Calculated properties

When trigonal Ta3Fe8Ga (P3m1) is calculated with r2SCAN, the magnetic moment is 1.31 μB/atom.

When monoclinic KAg2Te2 (P21/m) is calculated with r2SCAN+rVV10, the magnetic moment is 0.00 μB/atom.

We ran r2SCAN on Ba8SnW16O51(TeO3)7 (Cm) and found that its magnetic moment is 0.00 μB/atom.

When monoclinic ScTi4N (C2/c) is calculated with r2SCAN, the magnetic moment is 0.00 μB/atom.

We ran r2SCAN on orthorhombic K2SnBi (Pbcm) and found that its magnetic moment is 0.00 μB/atom.

We ran r2SCAN on tetragonal MgPd5Bi (P4/mmm) and found that its magnetic moment is 0.00 μB/atom.

We ran B3LYP on monoclinic Ba7NiTa16O48 (Cm) (remark: the magnetic order is undecided) and found that its magnetic moment is 0.03 μB/atom.

We ran HSE06 on monoclinic Hg8Cd7TiO16 (C2/m) and found that its magnetic moment is 0.00 μB/atom.

When orthorhombic La2Pt3GaSi4 (Ibam) is calculated with r2SCAN, the magnetic moment is 0.00 μB/atom.

We ran r2SCAN on cubic Sc3VO6 (Ia-3) (remark: the magnetic order is undecided) and found that its magnetic moment is 0.00 μB/atom.

When triclinic La4Ni3FeO12 (P-1) is calculated with r2SCAN (remark: the magnetic order is undecided), the magnetic moment is 0.40 μB/atom.

When rhombohedral GaGeSe (R-3m) is calculated with HSE06, the magnetic moment is 0.00 μB/atom.

When GaAl2N3 (Cmc21) is calculated with r2SCAN, the magnetic moment is 0.00 μB/atom.

When triclinic Sr2NiTeO6 (P-1) is calculated with r2SCAN, the magnetic moment is 0.00 μB/atom.

We ran r2SCAN on tetragonal CuAlSiO4 (I-4) and found that its magnetic moment is 0.00 μB/atom.

When ErFe8Al4 (I4/mmm) is calculated with r2SCAN (remark: 4f moments left out), the magnetic moment is 1.45 μB/atom.